According to r2SCAN, Ni3Sn-type CdMg₃ has a plasma energy in r2SCAN of 6.06 eV, a resistivity at 300 K of a square wire 8 nm wide in r2SCAN of 20.6 μΩ cm, a phonon-limited resistivity at 77 K by Ziman's formula in r2SCAN of 1.03 μΩ cm, a rise of the phonon-limited resistivity with temperature at 300 K in r2SCAN of 0.365 % per K, a Drude lifetime of the electrons at 300 K in r2SCAN of 20.3 fs and a ratio of the highest to the lowest resistivity by direction of 1.14.